| Crystal | Symmetry | System | Theory | Result |
|---|---|---|---|---|
| PdCoFe₂ | R3m | - | DFT-PBE | volume 13 Å³ per atom |
| CuCo₅Ru | P6̄m2 | shear strain of +3.6% between the [0001] and [11̄00] directions | DFT-PBE | net magnetic moment 1.0 μB per atom |